Calculated properties

Crystal & Symmetry & Case & Method & Remark & Result \\
\hline
Mg$_{3}$Ir & P6$_{3}$cm & r²SCAN geometry & LAK + Boltzmann transport with a constant mean free path & the same calculation in r2SCAN missed its lab check; the mean Hall coefficient's sign depends on the scattering that is assumed & ordinary weak-field Hall coefficient at 295 K (negative if electron-like) (field along a) 0.275 ×10⁻¹⁰ m³/C; ordinary weak-field Hall coefficient at 295 K (negative if electron-like) (field along c) 0.163 ×10⁻¹⁰ m³/C; ordinary weak-field Hall coefficient at 295 K (negative if electron-like) (averaged over directions) 0.237 ×10⁻¹⁰ m³/C \\
single Pt atom on freestanding 1T-PtS$_{2}$ monolayer with two S vacancies at nearest sites on opposite faces & - & - & HSE06+rVV10 on r2SCAN+rVV10 geometries & not checked against measurements; the empty opening is metastable & barrier to pass through the sheet from where it lands 2.58 eV \\
Al(C$_{2}$H$_{5}$)Cl$_{2}$ adsorbed on the Al/Co-terminated CoAl(110) surface & - & - & r2SCAN+rVV10//rev-vdW-DF2 & the same calculation in rev-vdW-DF2 missed its lab check on binding energies; some starts fell apart, so it may be short-lived; the slab's lower magnetic state isn't used & harmonic free energy of adsorption at 10 Pa (200 °C) -0.67 eV; harmonic free energy of adsorption at 10 Pa (300 °C) -0.40 eV; harmonic free energy of adsorption at 10 Pa (400 °C) -0.14 eV \\
β-Si$_{3}$N$_{4}$ & - & Mg substituting for Si (Mg$_{\mathrm{Si}}$), charge -1, spin 1/2, about Cs symmetry, nucleus: Si with 4 N at 1.73 Å, 4.17 Å from the atom with the most spin, mean of 2 alike & r2SCAN on HSE06 geometries & the isotropic part lacks core polarization & isotropic ²⁹Si hyperfine coupling a 1.24 MHz; axial ²⁹Si hyperfine coupling b (A∥ = a + 2b) -0.20 MHz \\
dissociation of GeO(OH)$_{2}$ into Ge(OH)$_{2}$ and O in the gas phase & - & - & B2GP-PLYP-D3(BJ)//ωB97X-D3(BJ) & not checked against measurements & bond dissociation energy at 0 K 3.50 eV \\
monoclinic ZrO2 & P21/c & Ru on Zr's site, net spin 2 μB at charge 0 and 1 μB at charge -1 & DD-r2SCAN & such barriers missed their lab check, and real ones can be far lower & Marcus capture barrier (electron capture at charge 0) 1.13 eV \\
reaction of adsorbed TaCl with adsorbed H to give adsorbed Ta and adsorbed HCl on the Al-terminated (110) surface of Al$_{3}$Ta & - & - & harmonic transition-state theory on rev-vdW-DF2 & this method missed its lab check on barriers; a lower minimum lies just before the saddle & log10 of the forward rate constant in s⁻¹ (200 °C, per site at unit coverages) -8.6; log10 of the forward rate constant in s⁻¹ (300 °C, per site at unit coverages) -4.8; log10 of the forward rate constant in s⁻¹ (400 °C, per site at unit coverages) -2.1 \\
single H trapped at an O vacancy in amorphous In–Zn–O with an In:Zn cation ratio of 5:1 & - & H bound to a pair of In atoms at distances of 1.91 and 1.96 Å, q = 0, no O closer to H than the one at 2.62 Å & r²SCAN & a learned potential made the glass & Bader charge of H -0.47 e \\
TiF$_{4}$_ads → TiF$_{3}$_ads + F_ads on aluminum-terminated Al$_{3}$Ti(110) & - & - & harmonic transition-state theory on RPBE//rev-vdW-DF2 & - & log10 of the forward rate constant in s⁻¹ (200 °C) 3.6; log10 of the forward rate constant in s⁻¹ (300 °C) 5.4; log10 of the forward rate constant in s⁻¹ (400 °C) 6.6; log10 of the backward rate constant in s⁻¹ (300 °C, per site at unit coverages) 11.3; log10 of the reaction probability per collision from the gas (300 °C) -1.9 \\
reaction Ru(PhEt)* → Ru* + PhEt* on Ru(10-11) & - & PhEt: ethylbenzene & harmonic transition-state theory on rev-vdW-DF2 & this method missed its lab check on barriers; close to its periodic image, so may depend on the cell's size; DFT didn't follow the whole path & log10 of the forward rate constant in s⁻¹ (200 °C) 2.3; log10 of the forward rate constant in s⁻¹ (300 °C) 3.9; log10 of the forward rate constant in s⁻¹ (400 °C) 5.1; log10 of the backward rate constant in s⁻¹ (300 °C, per site at unit coverages) 0.0 \\
bixbyite In$_{2}$O$_{3}$ & - & Au substituting for In (Au$_{\mathrm{In}}$), charge +2, on the In site with 6 O at 2.18 Å, atom: In with 6 O at 2.11 to 2.29 Å, 3.4 Å from the defect & HSE06 ΔSCF on r2SCAN geometries & such values missed their lab check, which had only other elements & core-level In 3d binding-energy shift (relative to the same site in the perfect crystal) 0.77 eV; core-level In 3d binding-energy shift (relative to the mean over In's sites in the perfect crystal) 0.79 eV \\
third transition state in the aqueous cleavage of the B-O bond of B(OH)2-OSi(OH)3 (a cluster model of borosilicate glass) by water (helped by F⁻) & - & 3 further explicit waters, etchant at 1 mol/L, associative path; at this point: B-O breaks and H transfer & ωB97M-V/SMD//B3LYP-D4 & - & B-O Wiberg bond order (bond to the leaving group) 0.49; intrinsic atomic orbital charge on the central B 0.88 e; intrinsic atomic orbital charge on the leaving O -0.84 e \\
the reaction CH2C(CH)N* → CH2CN* + CH* on Si-terminated TaSi2(10-12) & - & - & RPBE//rev-vdW-DF2 & - & activation barrier from the adsorbed reactant 0.75 eV \\
the gas-phase dissociative electron attachment e⁻ + WF3 → WF2⁻ + F & - & - & B2GP-PLYP-D3(BJ)//ωB97X-D3(BJ) & not checked against measurements; a ground state's spin is unsure & thermochemical threshold energy at 0 K 4.26 eV \\
the reaction Rh(hfac)* + O* → Rh(CF3C(O)CC(CF3)O)* + OH* on Rh(211) & - & hfac: hexafluoroacetylacetonate & harmonic transition-state theory on RPBE//rev-vdW-DF2 & - & log10 of the forward rate constant in s⁻¹ (200 °C, per site at unit coverages) -6.5; log10 of the forward rate constant in s⁻¹ (300 °C, per site at unit coverages) -3.0; log10 of the forward rate constant in s⁻¹ (400 °C, per site at unit coverages) -0.6; log10 of the backward rate constant in s⁻¹ (300 °C, per site at unit coverages) -5.2 \\
hexagonal 2H-WS$_{2}$ (P63/mmc) with S sites 1% occupied by As (3.7×10²⁰ dopants/cm³) & - & bulk layered compound, periodic impurities in the neutral charge state, lattice vectors from r2SCAN+rVV10 before doping, SOC off & r2SCAN on r2SCAN+rVV10 geometries & not checked against measurements & Fermi level below the valence band edge (undoped host with as many holes in rigid bands) 0.268 eV; density of states at the Fermi level (undoped host with as many holes in rigid bands) 2.1e+21 per eV per cm³ \\